Computed values

When the second transition state in the aqueous cleavage of the B-O bond of B(OH)2-OPO(OH)2 (a cluster model of borophosphosilicate glass) by HF with H3O⁺ (3 further explicit waters, etchant at 1 mol/L, its parts already together, associative path; at this point: B-O breaks) is calculated with B3LYP-D4/C-PCM, the B–O(leaving group) distance is 2.031 angstrom and the imaginary frequency (absolute value) is 182 1/cm.